First-principles data

α-cristobalite SiO2(101) with 4.9 single silanols per nm², etch step (*O)3Si(CF3) + HF(g) + H2O(g) → (*O)3SiF + CHF3(g) + H2O(g) (HF replacing CF3, with H2O as the proton's relay), 1.63 nm² cell | r2SCAN+rVV10 | highest occupied level of the slab relative to the vacuum level before reaction -8.40 eV | vacuum-referenced lowest unoccupied eigenvalue of the slab prior to the step -1.66 eV | highest occupied energy level of the slab relative to vacuum after the reaction step and removal of any gaseous product -8.21 eV | lowest unoccupied orbital energy ε_LUMO of the slab relative to E_vac (post-step, any volatile product removed) -1.53 eV